At the r2SCAN (VASP) level, interstitial Li at the coherent twin boundary on (111) in Ge (Fd-3m) (charge +1) shows a QTAIM charge of Li at the energetically most favorable site in the fault of 0.9 e, a d_min(Li–Ge) at the minimum-energy site in the fault of 2.678 angstrom, a Q_Bader(Li), far from the fault of 0.9 e and a shortest Li–Ge bond length far from the fault of 2.541 angstrom. According to r2SCAN+rVV10, single Li atom on free-standing monolayer 1H-MoS2 with a V_MoS3 vacancy complex (one Mo and three neighbouring S, cut from the upper face) (adsorbed from below) has a Q_B(Li) of 0.91 e, a Hirshfeld spin population of Li, N↑ − N↓ of 0.01 μB, a total magnetic moment of 1 μB and a minimum Li–S separation of 2.37 angstrom. At the r²SCAN level, an interstitial Li in organosilicate glass (SiCOH), CH3/Si = 1/3 (for q = +1, averaged over cells with only the lowest-energy site of each counted) (remark: the glass is a bond-switching model) shows a Q_B(Li) of 0.92 e and a total magnetic moment of 0 μB. At the r²SCAN level, interstitially incorporated Li in amorphous Ta3N5 (for q = +1, averaged over cells with only the lowest-energy site of each counted) (remark: a learned potential made the glass) shows a Q_B(Li) of 0.90 e and a total magnetic moment of 0 μB. According to r²SCAN, Li incorporated on the Zn sublattice paired with Mg incorporated on the Zn sublattice in monoclinic indium gallium zinc oxide (InGaZnO4) (P2/m) (Ga and Zn ordered in rows, charge -1, atom: Li with 5 O at 1.95 to 2.45 Å, part of the defect) has a ground-state q_Bader(Li) of 0.86 e. At the r²SCAN level, interstitially incorporated Li in amorphous TiN (initially placed in the largest voids and relaxed, averaged over sites) (remark: a learned potential made the glass) shows a q_Bader(Li) at the lowest-barrier saddle point of 0.85 e, a V_Bader(Li) at the lowest-barrier saddle point of 3.0 Å³, a magnetic moment of Li at the saddle point of the lowest-barrier hop of 0.0 μB and a first-neighbor distance of Li at the saddle of the hop with the lowest activation energy of 1.97 angstrom. According to r²SCAN, interstitial Li in a-SiCN:H with 39 at.% H (charge q = 0, average of all cells) (remark: the glass is a bond-switching model; charge or spin leaves the guest in some cells) has a Li Bader charge, initial configuration of migration of 0.89 e, a total spin magnetic moment at the initial NEB endpoint of 1 μB, a nearest-neighbour distance of Li in the initial state of migration of 1.98 angstrom and a lattice strain energy of the amorphous network before the migration jump of 2.62 eV. According to r²SCAN, vacancy-assisted Li migration in cubic intermetallic RuAl (Pm-3m) (Ru-site substitutional–vacancy pair, vacancy also on the Ru site) has a Bader charge on Li at the saddle point of 0.83 e, a magnetic moment of Li at the transition state of 0.0 μB, a transition-state relaxation volume of 3.9 Å³, a minimum Li-Al distance at the transition state of 2.64 angstrom and a minimum Li-Ru distance at the transition state of 2.88 angstrom. At the r²SCAN level, vacancy-assisted Li migration in hexagonal Ru (P63/mmc) (Ru-site substitutional–vacancy pair, vacancy also on the Ru site) shows a Bader charge of Li in the lowest-energy configuration of 0.83 e, a magnetic moment of Li in the lowest-energy state of 0.0 μB, a relaxation volume in the lowest-energy state of -5.0 Å³ and a shortest Li-Ru distance in the lowest-energy state of 2.62 angstrom. At the r²SCAN level, Li migration by the vacancy mechanism in Cu (Fm-3m) (on Cu's site, paired with a vacancy of Cu) shows a Bader charge of Li in the lowest-energy configuration of 0.84 e, a magnetic moment of Li in the lowest-energy state of 0.0 μB, a relaxation volume in the lowest-energy state of -2.6 Å³ and a shortest Li-Cu distance in the lowest-energy state of 2.50 angstrom. At the r²SCAN level, interstitially incorporated Li in amorphous Si2N2O (charge q = 0, average of all cells) (remark: a learned potential made the glass; an electronic state is unsure; the guest binds to a flaw of the glass in some cells; charge or spin leaves the guest in some cells) shows a Li Bader charge, initial configuration of migration of 0.92 e, a total spin magnetic moment at the initial NEB endpoint of 1 μB, a nearest-neighbour distance of Li in the initial state of migration of 1.89 angstrom and a lattice strain energy of the amorphous network before the migration jump of 2.40 eV. At the r²SCAN level, interstitially incorporated Li in amorphous La2Si2O7 (for q = +1, averaged over cells with only the lowest-energy site of each counted) (remark: a learned potential made the glass) shows a Q_B(Li) of 0.90 e and a total magnetic moment of 0 μB. According to r²SCAN, interstitially incorporated Li in amorphous Zr2Al2O7 (charge q = +1, average of all cells) (remark: a learned potential made the glass) has a Bader charge of Li at the migration saddle point of 0.87 e, a net spin moment at the migration saddle point of 0 μB, a first-neighbor distance of Li at the saddle point for migration of 1.72 angstrom and a deformation energy of the glass at the diffusion transition state of 1.73 eV. At the r²SCAN level, an extra Li atom in amorphous Ga2O3 (charge +1, mean over cells) (remark: a learned potential made the glass) shows a Li Bader charge, initial configuration of migration of 0.90 e, a total spin magnetic moment at the initial NEB endpoint of 0 μB, a nearest-neighbour distance of Li in the initial state of migration of 1.89 angstrom and a lattice strain energy of the amorphous network before the migration jump of 0.70 eV. At the r²SCAN level, Li on Zn's site at the coherent twin boundary on (111) in ZnSe (F-43m) (a rotation twin, charge -1) shows a Bader charge on Li at the site closest to the fault plane of 0.87 e, a nearest-neighbour distance of Li at the site closest to the fault plane of 2.476 angstrom, a Q_Bader(Li), far from the fault of 0.87 e and a distance between Li and its closest neighboring atom, far from the fault of 2.472 angstrom.